Rh1 Si1 (Pnma, No. 62), W incorporated on the Rh sublattice (W(Rh))
functional: RPBE on r2SCAN geometries
remark: not checked against measurements
solution energy of W relative to bulk W and bulk Rh: 2.35 eV